First-principles data

r²SCAN+rVV10 gives ZrBi (P6₃/mmc, no. 194) a total magnetic moment per atom of 0.00 Bohr magnetons per atom.